Compound  Symmetry  System  Theory  Remark  Result
trimanganese silicide  Pm-3n, #223  -  GGA-PBEsol  -  density of states within about 0.2 eV of the Fermi level 1.392 states/eV per atom; spin polarisation near the Fermi level 36.07 %; shear modulus (Hill average) 114.8 GPa; Young's modulus (Hill average) 301.8 GPa; elastic constant C11 450.8 GPa; elastic constant C12 179.7 GPa
Mg2PdAg  P4/mmm, #123  -  LDA+U+SOC  doubtful  density of states within about 0.2 eV of the Fermi level 0.344 states/eV per atom
PtAuIn  Imma, #74  -  r2SCAN meta-GGA  -  density of states within about 0.2 eV of the Fermi level 0.178 states/eV per atom; shear modulus (Hill average) 48.49 GPa; Young's modulus (Hill average) 128.6 GPa; Poisson's ratio (Hill average) 0.326; longitudinal speed of sound in a polycrystal 3.750 km/s; transverse speed of sound in a polycrystal 1.905 km/s
In4NAs3  R3m, #160  -  r2SCAN+D4  -  density of states within about 0.2 eV of the Fermi level 0.079 states/eV per atom
Pt3CuAl2  P3m1, #156  -  HSE06 hybrid DFT  -  density of states within about 0.2 eV of the Fermi level 0.346 states/eV per atom; shear modulus (Hill average) 48.28 GPa; Young's modulus (Hill average) 132.2 GPa; elastic constant C11 236.2 GPa; elastic constant C12 131.0 GPa; elastic constant C13 122.1 GPa
Hf4ZnAlC2  P-6m2, #187  -  GGA-PBEsol  -  density of states within about 0.2 eV of the Fermi level 0.557 states/eV per atom; shear modulus (Hill average) 81.55 GPa; Young's modulus (Hill average) 204.3 GPa; elastic constant C11 286.5 GPa; elastic constant C12 84.12 GPa; elastic constant C13 65.71 GPa
MgIr2Ga  P4/mmm, #123  -0.75% biaxial strain parallel to (100)  GGA-PBEsol  -  density of states within about 0.2 eV of the Fermi level 0.292 states/eV per atom; mean Fermi velocity 8.328 10⁵ m/s; energy relative to the unstrained cell 1.981 meV/atom; mean in-plane stress, positive in tension -3.038 GPa
YPd  Cmcm, #63  -  r2SCAN+SOC  -  density of states within about 0.2 eV of the Fermi level 0.644 states/eV per atom; mean Fermi velocity 4.789 10⁵ m/s